Calculated properties

trigonal As4S3Sc4 (No. 164) | DFT (r2SCAN) | density: 3.94 g/cm³ | cohesive energy: 4.80 eV/atom | states at Fermi level: 0.184 per eV per atom
orthorhombic As2Ni6Sb4Sr3 (No. 71) | DFT (r2SCAN) | density: 6.93 g/cm³ | energy above competing phases: 25 meV/atom | cohesive energy: 3.90 eV/atom | states at Fermi level: 0.51 per eV per atom
tetragonal barium dicarbide | DFT (r2SCAN) | density: 3.86 g/cm³ | cohesive energy: 5.84 eV/atom [experiment: density = 3.9 g/cm³ (X-ray density)]
Rh3Bi2 (R-3m) | DFT (r2SCAN) | density: 12.39 g/cm³ | energy above competing phases: 81 meV/atom | cohesive energy: 4.25 eV/atom | states at Fermi level: 0.28 per eV per atom
SiNF (P63mc) | r2SCAN+rVV10 | density: 2.99 g/cm³ | energy above competing phases: 117 meV/atom | cohesive energy: 5.61 eV/atom
CaMnSiS4 (P21) | DFT (r2SCAN) | density: 2.54 g/cm³ | cohesive energy: 4.44 eV/atom
Mo3N2 (R-3m) | vdW-DF-cx | density: 9.46 g/cm³ | energy above competing phases: 8 meV/atom | states at Fermi level: 0.54 per eV per atom
cubic GeKNbO6Sr (No. 216) | DFT (r2SCAN) | density: 5.47 g/cm³ | energy above competing phases: 40 meV/atom | cohesive energy: 5.61 eV/atom
tetragonal calcium silicon nitride (No. 122) | DFT (r2SCAN) | density: 3.33 g/cm³ | energy above competing phases: 17 meV/atom | cohesive energy: 5.51 eV/atom
CrTiO3 (R3c) | DFT (r2SCAN) | density: 4.92 g/cm³ | cohesive energy: 6.12 eV/atom | states at Fermi level: 0.105 per eV per atom
hexagonal CdPd (No. 194) | DFT (r2SCAN) | density: 10.49 g/cm³ | cohesive energy: 2.90 eV/atom | states at Fermi level: 0.35 per eV per atom
cubic ThTl3 (No. 221) | DFT (r2SCAN) | density: 12.66 g/cm³ | energy above competing phases: -62 meV/atom | cohesive energy: 3.28 eV/atom | states at Fermi level: 0.62 per eV per atom [experiment: density = 13.11 g/cm³ (L12, 298 K, X-ray powder diffraction)]